Within r2SCAN (VASP), Hf_Ag at the (111) CTB in Ag (space group Fm-3m, #225) (remark: this method missed its lab check; no larger than its uncertainty) is found to have a change in fault energy per 1% of sites, estimated for a dilute random solid solution of 0.3 mJ/m².